DFT results

r2SCAN on HSE06 geometries gives substitutional Li on the Ga site (LiGa) in monoclinic Ga2O3 (charge +1, spin 3/2, on the Ga site with 4 O at a mean 1.84 Å, about Cs symmetry, nucleus: O with 1 Li at 1.93 Å and 2 Ga at 2.03 Å, with the most spin) (remark: the ground state is unsure; in a test radical the isotropic part was over 25% off the all-electron value) an isotropic ¹⁷O hyperfine coupling a of -34.1 MHz and an axial ¹⁷O hyperfine coupling b (A∥ = a + 2b) of -42.4 MHz.